Computed values

When tetragonal InHg2AgSe4 (I-42m, tetragonal) is calculated with B3PW91, the volume is 29 Å³/atom.
We ran HSE06 on PtCd2 (Cmcm) (remark: doubtful: it includes the strain energy of another functional's geometry) and found that its energy of formation is -0.3 eV/atom.
We ran r²SCAN on Mg3AlB8 (P6/mmm) and found that its energy of formation is -0.2 eV/atom.
When NiCu4 (I4/m) is calculated with HSE03, the computed band gap is 0.0 eV. When Cu0.8Ni0.2 (alloy) is measured, the band gap is 0 eV (metallic, no gap).